| formula | space group | case | theory | remark | result |
|---|---|---|---|---|---|
| Al2PAs | P3m1 | on the lattice of Ga2PAs | PBE | - | mean distance to the nearest neighbour 2.421 Å; mean distance from the Al site to its 4 nearest neighbours 2.436 Å |
| orthorhombic AlCrF5 | Immm | - | MACE-MPA-0 (machine-learned potential) | - | volume 12.4 Å³ per atom |
| rhombohedral ordered LiCd0.5Zn0.5P | R3m | biaxially strained by +2% in the (0001) plane, cell otherwise fixed | HSE06@PBE | - | calculated smallest direct gap 1.628 eV |
| orthorhombic Pd3Rb2Se4 | Fddd | uniaxial [010] strain of +1% | HSE06 | - | calculated smallest direct gap 1.871 eV |
| monoclinic ordered SnPtS3.5Se0.5 | Cm | - | PET-OMat-S (machine-learned potential) | - | energy of formation -0.40 eV per atom |
| orthorhombic Al12CuRu | Amm2 | under an applied pressure of 2.5 GPa | PET-OMat-S (machine-learned potential) | - | volume 15.6 Å³ per atom |
| CuGaS2 | P4/mmm | -2.4% uniaxial strain along [001] | PBE+D3(BJ) | - | density of states within about 0.2 eV of the Fermi level 0.361 states/eV per atom; mean Fermi velocity 7.036 10⁵ m/s; energy relative to the unstrained cell 6.053 meV/atom; uniaxial stress, positive in tension -5.553 GPa |
| monoclinic Si2GeO6 | C2 | under biaxial strain of +3% in the (001) plane | r2SCAN | - | calculated smallest direct gap 5.283 eV |
| rhombohedral ordered Ge0.25Si0.75 | R3m | under biaxial strain of -1% in the (0001) plane | PBEsol | - | energy relative to the unstrained cell 2.743 meV/atom; mean in-plane stress, positive in tension -2.129 GPa |
| tetragonal InPdAu2 | P4/mmm | under biaxial strain of -3% in the (001) plane | PBEsol | - | volume 16.9 Å³ per atom |
| tetragonal ordered Sc0.6Ga0.2Al0.2N | I4mm | under biaxial strain of +0.75% in the (001) plane | r2SCAN | - | lattice constant a 3.135 Å; lattice constant c 21.72 Å; density 4.693 g/cm³; mean distance to the nearest neighbour 2.115 Å; shortest distance from Al to its first shell of neighbours 2.065 Å; longest distance from Al to its first shell of neighbours 2.216 Å |
| hexagonal ordered In0.5Ga0.5Se0.5Te0.5 | P-6m2 | under biaxial strain of +1% in the (0001) plane | r2SCAN+rVV10 | without LO-TO splitting | top optical phonon 275 cm⁻¹ |
| tetragonal Zr2N2O | I4/mmm | - | r2SCAN | - | shear modulus (Hill average) 40.55 GPa; Young's modulus (Hill average) 112.0 GPa; highest zone-centre vibration of the computed cell 824.7 cm⁻¹; Poisson's ratio (Hill average) 0.381; longitudinal speed of sound in a polycrystal 7.070 km/s; transverse speed of sound in a polycrystal 3.098 km/s |
| tetragonal Al2CuNi | P4/mmm | - | PBEsol | - | volume 12.2 Å³ per atom |
| tetragonal CdLa2GeO6 | P4/mmm | - | r2SCAN | - | calculated band gap 0.00 eV |
| willemite-II trisilicon tetranitride | - | uniaxial [001] strain of +2.4% | PBE | - | energy relative to the unstrained cell 4.137 meV/atom; uniaxial stress, positive in tension 5.810 GPa |